Q: What does r²SCAN+rVV10 give for SrPb5Te6 (space group C2/m, No. 12) (+4.5% equibiaxial strain in (010))?
A: The energy relative to the unstrained cell is 32.36 meV/atom and the mean in-plane stress, positive in tension is 3.090 GPa.

Task: estimate the CHGNet 0.3.0 (machine-learned potential) result for SrPt5 (space group P6/mmm, No. 191) ((10-10) plane strained biaxially by +2.4%, remaining dimensions unchanged).
Answer: energy relative to the unstrained cell 22.20 meV/atom and mean in-plane stress, positive in tension 7.518 GPa

Q: What does WC give for BaS2 (barium disulfide) (space group Immm, No. 71) ((010) plane strained biaxially by +3.6%, remaining dimensions unchanged)?
A: The energy relative to the unstrained cell is 21.52 meV/atom and the mean in-plane stress, positive in tension is 3.004 GPa.

Task: estimate the PBEsol result for thortveitite-type Sc2Ge2O7 (space group C2/m) (-1.5% biaxial strain in the (100) plane).
Answer: energy relative to the unstrained cell 3.108 meV/atom and mean in-plane stress, positive in tension -2.677 GPa

Task: estimate the MEAM (force field) result for 10H-silicon carbide (space group P3m1, No. 156) (+1% equibiaxial strain in (10-10)).
Answer: energy relative to the unstrained cell 3.104 meV/atom and mean in-plane stress, positive in tension 4.748 GPa

Q: What does PBEsol give for MgCd3SeTe3 (space group Pmm2, No. 25) (uniaxial strain ∥ [010]: -2%)?
A: The energy relative to the unstrained cell is 1.656 meV/atom and the uniaxial stress, positive in tension is -0.824 GPa.

Task: estimate the PBEsol result for RbLi2BiBr3Cl3 (space group P1) (-0.5% biaxial strain in the (100) plane).
Answer: energy relative to the unstrained cell 0.119 meV/atom and mean in-plane stress, positive in tension -0.123 GPa

Task: estimate the MACE-MPA-0 (machine-learned potential) result for TaRhCo (space group P63/mmc, No. 194) (+1.5% equibiaxial strain in (0001)).
Answer: energy relative to the unstrained cell 10.76 meV/atom and mean in-plane stress, positive in tension 7.965 GPa